DFT results

crystal & symmetry & case & theory & result \\
\hline
4H-SiC & - & substitutional Sc impurity at the Si site neighboring the C self-interstitial, 4H polytype, charge -2, spin 1/2, on the quasi-cubic site of Si, about Cs symmetry, nucleus: C with 1 C at 1.39 Å, 2 Si at 1.73 to 1.86 Å and 1 Sc at 2.11 Å, part of the defect and with the most spin, mean of 2 alike & DFT-HSE06 & isotropic ¹³C hyperfine coupling a 13.6 MHz; axial ¹³C hyperfine coupling b (A∥ = a + 2b) 24.6 MHz; net spin on the atom (in its Voronoi cell) 0.264 electrons; net s spin on the atom (in its PAW sphere) 0.006 electrons; net p spin on the atom (in its PAW sphere) 0.129 electrons \\
C & Fd-3m & Si–vacancy pair, charge +1, spin 1/2, about C2h symmetry, nucleus: C with 4 C at 1.54 to 1.56 Å, 1.54 Å from the atom with the most spin, mean of 2 alike & PBEsol on HSE06 geometries & isotropic ¹³C hyperfine coupling a -4.67 MHz; axial ¹³C hyperfine coupling b (A∥ = a + 2b) 0.89 MHz; net spin on the atom (in its Voronoi cell) 0.003 electrons \\